According to HSE06 on r2SCAN+rVV10 geometries, antipolar orthorhombic Hf0.5Zr0.5O2 (space group Pbca) with substitutional scandium at 6.25% of cation sites, charge-compensating vacancies at 1.56% of O sites and uncompensated vacancies at another 1.56% of O sites (stress-free, one quasi-random Hf15Zr15Sc2O62 cell) (remark: not checked against measurements) has a relative energy with respect to the ferroelectric Pca2_1 phase of -8.0 meV per formula unit.
According to DFT-HSE06, arsenic substituting for nitrogen in β-Si3N4 (on the N site with 3 Si neighbours at a mean 1.73 Å, net spin 0 μB at charge +2 and 1 μB at charge +1) (remark: one charge is never the lowest (negative U); such values missed their lab check) has a FWHM at 0 K of the luminescence from electron capture by a centre of charge +2 of 0.63 eV.
At the DLPNO-CCSD(T)/CBS//B3LYP-D4 plus ωB97M-V/SMD solvation with no outer waters level, the aqueous-phase reaction [Sn(H2O)5]²⁺ + C3H4N2 → [Sn(C3H4N2)(H2O)3]²⁺ + 2 H2O (ligand, in any protonation state: imidazole) (remark: the same calculation in ωB97M-V/SMD missed its lab check; the method's mean absolute error on like measurements is 9.5 log units) shows a log stability constant (log₁₀ K) at 25 °C of 6.6.
At the r2SCAN+rVV10 level, a free-standing (111) film of 5 cation layers cut from polar orthorhombic (Pca21) Hf0.5Zr0.5O2 (polar axis c, Hf and Zr in alternate planes, at -1.5% biaxial strain, with 1 × (OH⁻ added on the positive face and H⁺ added on the negative face) per 44 Å² cell) (remark: not checked against measurements) shows a polar displacement at the film center normalized to the bulk value (along the bulk polar direction) of 102 %, a magnitude of the lateral cation–anion polar displacement at the film's mid-thickness of 0.244 Å and a surface-normal component of the polar displacement at mid-thickness (cations vs. anions, toward the positive face) of 0.185 Å.
At the r2SCAN-D4//ωB97X-D3(BJ) level, the ZnI⁻ + I dissociation channel of electron attachment to an isolated ZnI2 molecule (remark: not checked against measurements) shows a thermochemical reaction threshold ΔE(0 K) of 0.96 eV.
At the HISS level, a Si dangling bond (backed by two O and one Si) with added OH near the interface of SiO2 on Si(110) (1.4 Å into the amorphous SiO2 from interface 1) (remark: one site in one model; the site was built around H, so may be tight; a lower structure may be missing; not checked against measurements) shows a binding energy (positive if bound) relative to a free OH radical, charge 0 before and after of 5.52 eV, a binding energy (positive if bound) relative to a free OH radical (Fermi level at the VBM of Si) of 4.75 eV, a binding energy (positive if bound) relative to a free OH radical (Fermi level at mid-gap of Si) of 5.45 eV and a binding energy (positive if bound) relative to a free OH radical (Fermi level at the CBM of Si) of 5.52 eV.
According to HSE06 on r2SCAN+rVV10 geometries, Y- and Nb-codoped o-HfO2 (Pca2₁), Y at 12.5% and Nb at 12.5% of the cation sublattice (stress-free, one quasi-random Hf24Y4Nb4O64 cell, uniform polarization reversal with oxygen crossing the cation planes, through Pbcm) (remark: not checked against measurements) has a polarisation switching barrier of 168.2 meV per formula unit.
According to DFT (LDA), a sliding α-In2Se3 vdW bilayer (inner cation planes fourfold coordinated, initial stacking AcBbA BcCaB, final stacking AcBbA CaAbC) (at -4% biaxial strain, sites lettered from the bottom, anions in capitals) (remark: not checked against measurements; a layer's own planes slip at some shifts, so it may keep its form only by symmetry) has a cell parameter a (kept at the isolated-layer value, including the applied strain) of 3.822 Å, a change in the potential step ΔV = V(vacuum above) − V(vacuum below) of 39.2 mV, a 2D switchable OOP polarization (half the absolute change in dipole moment per area) of 0.174 pC/m and an interlayer shear strength of 296 MPa.
At the ωB97X-D3(BJ) level, gaseous Si2Br6⁺ (doublet, cation of: hexabromodisilane) shows a Hirshfeld charge per Br atom of 0.08 e, a Hirshfeld charge per Si atom of 0.26 e, a Hirshfeld spin population per Br atom of 0.09 and a Hirshfeld spin population per Si atom of 0.22.
At the PBEsol Born charges level, the cell's unreacted Si-H bonds (5, held in place) around the step Si-H* + Hf(NEtMe)4 → Si-Hf(NEtMe)3* + HNEtMe on Si(100)-(2×1), with one H on each dimer atom (1.2 nm² cell) (remark: not checked against measurements; rough, from few k-points) shows a total IR absorption intensity of these bonds' stretches in the step's initial state (E-field along the surface normal) of 68 km/mol.
According to HSE06 on r2SCAN geometries, an O atom (bonded to 1 In and 2 Ga; 2.83 Å from the defect) at an O vacancy holding two H (charge 0; as two H on metals; the missing O was bonded to 1 In, 2 Ga and 1 Zn; nearest metals Zn at 1.9 Å, Ga at 2.0 Å, In at 2.2 Å, Ga at 3.0 Å and Ga at 3.2 Å) in In-Ga-Zn oxide (amorphous, 1:2:1 metal atomic ratio) (remark: such values missed their lab check; a learned potential made the glass; includes a lasting rearrangement of the glass) has an oxygen-17 quadrupolar coupling C_Q of 5.29 MHz.
At the RPBE level, a scandium-on-aluminum antisite in L12 Al3Sc (space group #221) (remark: not checked against measurements) shows an Ω_rel of 12.5 Å³, a minimum dE_f/dε over defect orientations for biaxial tensile strain in the (001) plane of -105 meV/%, a (dE_f/dε_∥)_max over orientations, (001) biaxial strain, tension positive of -92 meV/%, a strain derivative of the defect formation energy for uniaxial stress along [100] (tensile strain positive), minimum over defect orientations of -49 meV/% and a rate of change of the formation energy with uniaxial-stress tensile strain along [100], highest value over orientations of -38 meV/%.
According to optB88-vdW//rev-vdW-DF2, the reaction CHCO* → CHC* + O* on Ir(111) (remark: the same calculation in rev-vdW-DF2 missed its lab check) has a transition-state energy relative to the adsorbed reactant of 2.03 eV.
At the PBEsol (partly with r2SCAN force constants) + T-matrix and Boltzmann transport level, H on O's site in rutile SnO2 (space group P42/mnm) (charge +1, no free-carrier scattering, 1e20 defects/cm³) (remark: the same calculation in r2SCAN missed its lab check on dopants that give free carriers; the defect's scattering is probably a little low; rough, as a distortion around the defect is nearly unstable) shows an average inverse relaxation time for phonon-defect scattering at 1.5 THz of 19 ns⁻¹, an average inverse relaxation time for phonon-defect scattering at 2 THz of 130 ns⁻¹, an average inverse relaxation time for phonon-defect scattering at 3 THz of 49 ns⁻¹, an average inverse relaxation time for phonon-defect scattering at 4 THz of 40 ns⁻¹, an average inverse relaxation time for phonon-defect scattering at 6 THz of 40 ns⁻¹ and an average inverse relaxation time for phonon-defect scattering at 8 THz of 43 ns⁻¹.
At the HSE06 on r2SCAN+rVV10 geometries level, a freestanding (111)-oriented HfO2 thin film 2 cation layers thick, cut from the ferroelectric orthorhombic Pca2_1 phase (polar axis c, with 1 × (OH⁻ added on the positive face and H⁺ added on the negative face) per 45 Å² cell) (remark: this method missed its lab check; sensitive to the arrangement of H; the k-mesh can miss a band edge) shows a bulk-referenced IP on the positive side of the polarization of 8.10 eV and a bulk-based ionization potential (IP) of the negative polar face of 7.27 eV.
At the r2SCAN ΔSCF on HSE06 geometries level, a Si atom (bonded to 1 O at 1.64 Å and 3 Si at 2.33 to 2.44 Å; 0.6 Å into the Si from the Si/SiO2 interface at the channel's lower face) in a stack of HfO2/SiO2 on Si(001) (remark: atoms' shifts narrowly missed their lab check; one small model of the interface; the frozen core made Si's shifts 12% too large in test molecules) shows a Si 2p binding energy shift relative to the average inside the Si layer of 0.99 eV.
According to LAK on r2SCAN geometries, an In atom (bonded to 6 O; 3.79 Å from the defect) at interstitial H (charge +1; as a hydroxyl; nearest metals Zn at 2.3 Å, In at 2.6 Å, In at 2.6 Å, Zn at 2.6 Å and In at 2.9 Å) in amorphous indium zinc oxide with an atomic In:Zn ratio of 2:1 (remark: such values missed their lab check, which had only other elements; a learned potential made the glass; the sign means little, as η is near 1) has a ¹¹⁵In quadrupolar coupling constant C_Q of 125 MHz.
According to binary-encounter-Bethe (BEB) theory on Hartree-Fock orbitals with an ωB97M-V threshold, gaseous SnO(OH)2 (name: dihydroxooxotin) (remark: not checked against measurements) has a total cross section for ionization by electron impact at 12 eV of 0.186 Å², a total cross section for ionization by electron impact at 15 eV of 0.793 Å², a total cross section for ionization by electron impact at 20 eV of 2.38 Å², a total cross section for ionization by electron impact at 30 eV of 4.95 Å², a total cross section for ionization by electron impact at 50 eV of 7.31 Å² and a total cross section for ionization by electron impact at 70 eV of 8.07 Å².
At the TASK on r2SCAN geometries level, C-substituted InAs (F-43m, As-site dopant fraction 6.25%, dopant concentration 1.1×10²¹ cm⁻³) (periodic array of neutral dopants, at the undoped r2SCAN+rVV10 lattice, no spin-orbit coupling) (remark: not checked against measurements) shows a band velocity renormalization v/v_undoped at the Fermi surface (corrected for Brillouin-zone folding) of 0.95, a Bloch character of the unfolded band at the Fermi energy of 96 %, a C-derived fraction of the band at the Fermi level EF of 3.5 % and a contribution of the replaced host atom to the band at the Fermi surface before doping of 4.6 %.
According to LAK + defect scattering theory, a copper-on-aluminum antisite in trigonal Cu2Al3 (space group #164) (the 1a Al site) (remark: not checked against measurements) has a Tr(Δρ0)/(3c) (c → 0) of 4.77 μΩ cm per at.%.
At the ωB97M-V//ωB97X-D3(BJ) level, gaseous CuCl(NH3) (name: amminechlorocopper) shows an energy change of the cation on relaxation from the neutral geometry of -0.07 eV and an energy of the optimised anion relative to the vertically formed anion of -0.01 eV.
According to HSE06 on r2SCAN geometries, an O atom (bonded to 1 In, 1 Ga and 1 Zn; 3.63 Å from the defect) at an O vacancy holding one H (charge +1; as H on metal; the missing O was bonded to 1 In, 1 Ga and 1 Zn; nearest metals In at 1.7 Å, Ga at 2.1 Å, Zn at 2.2 Å, Zn at 2.8 Å and Ga at 3.0 Å) in amorphous InGaZnO4 cooled from the melt at 3 K/ps (remark: such values missed their lab check; a learned potential made the glass) has an oxygen-17 quadrupolar coupling C_Q of 5.14 MHz.
At the CCSD(T)//ωB97X-D3(BJ) level, the gas-phase dissociative electron attachment e⁻ + SnMe3Cl → SnMe3⁻ + Cl (remark: not checked against measurements) shows a thermochemical reaction threshold ΔE(0 K) of 2.64 eV.
According to scalar-relativistic r2SCAN, the zirconium–palladium neutral-atom pair in isolation (lowest electronic state found, spin-unrestricted) has a ⟨S²⟩ at 1.3 Å of 2.01, a ⟨S²⟩ at 1.4 Å of 2.01, a ⟨S²⟩ at 1.5 Å of 2.01, a ⟨S²⟩ at 1.6 Å of 2.01, a ⟨S²⟩ at 1.8 Å of 2.02 and a ⟨S²⟩ at 2 Å of 2.02.